First-principles data

* wurtzite GaN (P63mc), Li on Ga's site next to Sc on Ga's site, charge -1, spin 1/2, about C1 symmetry, nucleus: Ga with 4 N at 1.93 to 1.95 Å, 1.94 Å from the atom with the most spin, the lower in isotropic coupling's size of 2 such: r2SCAN on HSE06 geometries (remark: the isotropic part lacks core polarization; in a test radical the isotropic part was over 25% off the all-electron value) isotropic hyperfine parameter a(⁶⁹Ga) -98.5 MHz, axial hyperfine coupling constant b of ⁶⁹Ga (with A∥ = a + 2b) -0.46 MHz
* beta-gallia, Tc atom occupying a Ga lattice site, charge +1, spin 3/2, on the Ga site with 6 O at a mean 2.00 Å, about Cs symmetry, nucleus: Ga with 4 O at 1.82 to 1.89 Å, 3.45 Å from the atom with the most spin, mean of 2 alike: PBEsol on HSE06 geometries (remark: the isotropic part lacks core polarization) isotropic hyperfine parameter a(⁶⁹Ga) 13.3 MHz, axial hyperfine coupling constant b of ⁶⁹Ga (with A∥ = a + 2b) 0.92 MHz